rVV10 gives the neutral Se vacancy (V_{Se}) (site 1 of 2) in Pt2S2SeTe in No. 8 (36-atom simulation cell, with respect to the elemental phases) a formation energy of 1.67 eV. r2SCAN meta-GGA predicts that the neutral Co vacancy (V_{Co}) (9-fold site) in Hf3Co3Ga in No. 63 (42-atom simulation cell, with respect to the elemental phases) has a formation energy of 1.92 eV.